Compound	Space group	System	Functional	Remark	Result
cubic diamond (C)	-	arsenic at a substitutional site paired with the carbon self-interstitial, lowest-energy structure taken separately for each charge	r²SCAN	the spin is unsure	lowest eigenvalue of the elastic dipole tensor in charge state +1, with the Fermi level at the VBM (positive for lattice expansion) 42.1 eV; intermediate principal component of the defect elastic dipole in charge state +1, Fermi energy at the valence-band maximum, positive for a defect that expands the host 47.7 eV; maximum eigenvalue of the elastic dipole tensor Pij for q = +1 and EF = E_VBM (positive = expansive) 92.7 eV
alpha-quartz SiO2	-	boron-on-silicon substitution paired with a sulfur-on-oxygen substitution, lowest-energy structure taken separately for each charge	HSE06	the supercell may bias an open shell's anisotropy; not checked against measurements	lowest principal elastic dipole moment at charge 0 (positive sign: defect expands the lattice) -3.8 eV; median of the three elastic dipole tensor eigenvalues for the defect with charge 0 (positive when the crystal tends to expand) -1.0 eV; P1 in the 0 charge state (elastic dipole principal values ordered P1 ≥ P2 ≥ P3, positive for dilatation of the crystal) 12.6 eV
zinc blende Si0.5Ge0.5	-	technetium-on-silicon substitution, ordered alloy, lowest-energy configuration for each charge state	HSE06	not checked against measurements	lowest principal elastic dipole moment at charge 0 (positive sign: defect expands the lattice) 1.0 eV; median of the three elastic dipole tensor eigenvalues for the defect with charge 0 (positive when the crystal tends to expand) 1.0 eV; P1 in the 0 charge state (elastic dipole principal values ordered P1 ≥ P2 ≥ P3, positive for dilatation of the crystal) 2.1 eV
rhombohedral LaAlO3	R-3c	iron-on-aluminum substitution, lowest-energy structure taken separately for each charge	DD-r²SCAN	rough, as the host's stress is far from linear; the supercell may bias an open shell's anisotropy; not checked against measurements	lowest eigenvalue of the elastic dipole tensor in charge state -1, with the Fermi level at the VBM (positive for lattice expansion) 10.6 eV; intermediate principal component of the defect elastic dipole in charge state -1, Fermi energy at the valence-band maximum, positive for a defect that expands the host 14.9 eV; maximum eigenvalue of the elastic dipole tensor Pij for q = -1 and EF = E_VBM (positive = expansive) 17.3 eV